DFT results

Measurements on Ar (solid, Fm-3m) at ambient pressure find an electron mass of 0.45 m_e (from Wannier series of CH3I impurity, impurity exciton spectra).
Q: What does r2SCAN+D3(BJ) give for fcc Ar (Fm-3m, no. 225) (at 6 GPa)?
A: The me* is 0.46 m0.

Task: estimate the SCAN+rVV10 result for Sr6TeS4Se (C2/m, no. 12) (at 2 GPa) (remark: doubtful).
Answer: me* 0.39 m0

Q: What does r2SCAN+D3(BJ) give for C5H10N10O2 (P-1) (remark: doubtful)?
A: The me* is 6.16 m0.

Q: What does optB86b-vdW give for BI3 (P63/m) (at 6 GPa)?
A: The me* is 0.71 m0.